DFT results

[rev-vdW-DF2] unmodified AlN (10-10) surface, ordered monolayer of the carboxylic acid C13H10O2 (R-COOH → RCOO* + H*, R = biphenyl-4-yl, H* on a surface anion), 4.32 molecules per square nanometre, with 2 in the computational cell (remark: this kind of calculation missed its lab check): monolayer thickness (from the uncoated surface's top atom to the molecules', not counting H) = 10.2 Å
[r2SCAN] amorphous ternary oxide containing indium and gallium in a mole ratio of 2 to 1, O atom (bonded to 2 In and 2 Ga; 3.76 Å from the defect) at an O vacancy (charge +2; the missing O was bonded to 2 In and 1 Ga; nearest metals Ga at 2.0 Å, In at 2.2 Å, In at 2.6 Å, In at 3.0 Å and Ga at 3.4 Å) (remark: not checked against measurements; a learned potential made the glass; without the cell's charged background, about 0.2 eV higher per unit of positive charge; with the core hole its sign may differ): initial-state O 1s binding-energy shift (relative to its element's mean in the defect-free film) = 0.10 eV, initial-state O 1s binding-energy shift (relative to the same atom without the defect) = 0.08 eV